r2SCAN run on polar orthorhombic hafnium oxide (space group #29), N incorporated on the O sublattice adjacent to H at an interstitial site, defect charge -2, O site with CN = 4, C1 point symmetry finished: mean H–Hf distance (defect H to 2 Hf neighbours) = 1.989 Å, mean N–Hf distance (defect N to 4 Hf neighbours) = 2.121 Å, total spin magnetic moment = 0 μ_B